Formula	Space group	Case	Functional	Remark	Result
HfZrO4 (HZO)	Pc, #7	La(Hf) defect, polar orthorhombic phase, Hf and Zr in alternate (001) planes, charge +1, spin 1, about C1 symmetry, nucleus: O with 1 O at 2.08 Å, 1 Hf at 2.11 Å, 1 Zr at 2.12 Å and 1 La at 2.32 Å, 5.25 Å from the atom with the most spin	hybrid DFT (HSE06)	a lower, rearranged state exists; the defect's images may have set the spin's place	a_iso(¹⁷O) -29.4 MHz; oxygen-17 anisotropic hyperfine constant b, defined by A∥ = a + 2b -43.8 MHz; electric quadrupole interaction constant eQV_zz/h of O-17 -9.09 MHz; asymmetry parameter η 0.36; Voronoi spin population of the atom 0.535 electrons; net s-electron spin within the atom's projector augmented-wave sphere 0.011 electrons
gaseous BClBr	-	name: bromochloroboron	binary-encounter-Bethe (BEB) theory on Hartree-Fock orbitals with an ωB97M-V threshold	not checked against measurements	peak electron-impact TICS 8.72 Å²; electron kinetic energy at the ionisation cross-section peak (E_peak) 66 eV